Computed values

r2SCAN+rVV10 run on rhombohedral Bi2In2Se3Te3 (R3m) finished: crystal density = 6.965 g cm⁻³, mean nearest-neighbor separation = 2.900 Å, a-axis length = 4.192 Å, c-axis lattice parameter = 59.56 Å, average of the 6 shortest interatomic distances from the In site = 2.917 Å
GGA-PBEsol run on orthorhombic Nb2PtSi2 (Immm) finished: crystal density = 9.627 g cm⁻³, mean nearest-neighbor separation = 2.471 Å, a-axis length = 3.763 Å, cell parameter along the b axis = 5.208 Å, c-axis lattice parameter = 7.692 Å, average of the 15 shortest interatomic distances from the Nb site = 2.967 Å
r2SCAN meta-GGA run on tetragonal Ru4Co3 (I4/mmm) finished: crystal density = 10.95 g cm⁻³, mean nearest-neighbor separation = 2.532 Å, a-axis length = 2.708 Å, c-axis lattice parameter = 24.04 Å, average of the 12 shortest interatomic distances from the Co site = 2.584 Å
GGA-PBEsol run on La2Co4SiGeN2 (Amm2), spins alternating (010) planes finished: crystal density = 7.726 g cm⁻³, mean nearest-neighbor separation = 2.067 Å
GGA-PBEsol run on cubic Y3Al (Pm-3m) finished: crystal density = 4.656 g cm⁻³, mean nearest-neighbor separation = 3.333 Å, a-axis length = 4.714 Å, average Y-site bond length (first coordination sphere) = 3.333 Å
r2SCAN meta-GGA run on orthorhombic Zr3CdC (Cmcm) finished: crystal density = 6.949 g cm⁻³, mean nearest-neighbor separation = 2.450 Å, a-axis length = 3.392 Å, cell parameter along the b axis = 12.10 Å, c-axis lattice parameter = 9.272 Å, average of the 8 shortest interatomic distances from the Cd site = 3.043 Å
rVV10 run on monoclinic AsSeF (P21) finished: crystal density = 4.567 g cm⁻³, mean nearest-neighbor separation = 2.053 Å, a-axis length = 4.242 Å, cell parameter along the b axis = 5.667 Å, c-axis lattice parameter = 5.578 Å, lattice angle β of the conventional cell = 110.3 deg
GGA-PBEsol run on HfMnRhNi (P-42m) finished: crystal density = 11.38 g cm⁻³, mean nearest-neighbor separation = 2.626 Å, a-axis length = 6.346 Å, c-axis lattice parameter = 5.723 Å, average of the 14 shortest interatomic distances from the Ni site = 2.837 Å
r2SCAN meta-GGA run on rhombohedral Pt2NiTi3 (R3m) finished: crystal density = 9.252 g cm⁻³, mean nearest-neighbor separation = 2.510 Å, a-axis length = 4.157 Å, c-axis lattice parameter = 21.31 Å, average Ti-site bond length (first coordination sphere) = 2.785 Å
r2SCAN meta-GGA run on Zr2AuGa3 (R-3m) finished: crystal density = 9.348 g cm⁻³, mean nearest-neighbor separation = 2.791 Å, a-axis length = 5.296 Å, c-axis lattice parameter = 12.91 Å, average of the 6 shortest interatomic distances from the Ga site = 2.645 Å
GGA-PBEsol run on α-Sc finished: crystal density = 3.157 g cm⁻³, mean nearest-neighbor separation = 3.168 Å, a-axis length = 3.279 Å, c-axis lattice parameter = 5.080 Å, average Sc-site bond length (first coordination sphere) = 3.168 Å; vs measured: density 2.99 g/cm³ (hexagonal, 298 K), a = 3.31, c = 5.26 Å (hcp, 298 K)
r2SCAN meta-GGA run on monoclinic Ca2AgGe2 (C2/m) finished: crystal density = 4.825 g cm⁻³, mean nearest-neighbor separation = 2.786 Å, a-axis length = 10.85 Å, cell parameter along the b axis = 4.482 Å, c-axis lattice parameter = 10.70 Å, lattice angle β of the conventional cell = 118.2 deg